How well do first-principles methods describe Pr3InC (Pm-3m)?

Lattice constant a
- calculated, GGA-PBE: 5.046 Å
- lab: 5.09 Å (cubic antiperovskite)